DFT results

Hf2 Pd12 Sc1 Ti1 (space group I4/mmm, #139) by SCAN (remark: doubtful: it includes the strain energy of another functional's geometry) => alloy formation enthalpy from the P4/mmm parent compounds ScHfPd₆ and TiHfPd₆ -12.02 meV/atom